First-principles data

Task: estimate the PBEsol (partly with r2SCAN force constants) + 3- and 4-phonon and isotope scattering result for 4H-SiC in #186 (4H polytype) (remark: not checked against measurements).
Answer: mean phonon scattering rate at 300 K (2 THz) 2.1 ns⁻¹, mean phonon scattering rate at 300 K (3 THz) 6.0 ns⁻¹, mean phonon scattering rate at 300 K (4 THz) 5.7 ns⁻¹, mean phonon scattering rate at 300 K (6 THz) 23 ns⁻¹, mean phonon scattering rate at 300 K (8 THz) 35 ns⁻¹ and mean phonon scattering rate at 300 K (12 THz) 100 ns⁻¹

Q: What does r2SCAN + 3- and 4-phonon and isotope scattering give for wurtzite InN (remark: not checked against measurements)?
A: The mean phonon scattering rate at 300 K (0.5 THz) is 1.6 ns⁻¹, the mean phonon scattering rate at 300 K (1 THz) is 2.9 ns⁻¹, the mean phonon scattering rate at 300 K (1.5 THz) is 5.3 ns⁻¹, the mean phonon scattering rate at 300 K (2 THz) is 11 ns⁻¹, the mean phonon scattering rate at 300 K (3 THz) is 38 ns⁻¹ and the mean phonon scattering rate at 300 K (4 THz) is 25 ns⁻¹.

Q: What does PBEsol (partly with r2SCAN force constants) + 3- and 4-phonon and isotope scattering give for cubic In₂O₃ (remark: not checked against measurements)?
A: The mean phonon scattering rate at 300 K (0.5 THz) is 3.5 ns⁻¹, the mean phonon scattering rate at 300 K (1 THz) is 13 ns⁻¹, the mean phonon scattering rate at 300 K (1.5 THz) is 31 ns⁻¹, the mean phonon scattering rate at 300 K (2 THz) is 57 ns⁻¹, the mean phonon scattering rate at 300 K (3 THz) is 120 ns⁻¹ and the mean phonon scattering rate at 300 K (4 THz) is 190 ns⁻¹.

Q: What does HSE06 (partly with r2SCAN force constants) + 3- and 4-phonon and isotope scattering give for zinc-blende GaP (remark: not checked against measurements)?
A: The mean phonon scattering rate at 300 K (0.5 THz) is 0.73 ns⁻¹, the mean phonon scattering rate at 300 K (1 THz) is 5.0 ns⁻¹, the mean phonon scattering rate at 300 K (1.5 THz) is 3.4 ns⁻¹, the mean phonon scattering rate at 300 K (2 THz) is 3.5 ns⁻¹ and the mean phonon scattering rate at 300 K (3 THz) is 24 ns⁻¹.